DFT results

formula	case	method	remark	XPS chemical shift of Co 2p3/2 from the substrate component [eV]
bare Co(0001) surface	surface Co atom (bonded to 2 H and 9 Co; 0.1 Å above the adsorbate-free surface's top heavy atom) beside the adsorbed product of the step H2 → H* + H* (H2 dissociates at a bond to H), coverage 1.19 per nm²	RPBE ΔSCF on r2SCAN+rVV10 geometries	the product may have lower forms; about the mean of a spin-split line	-0.15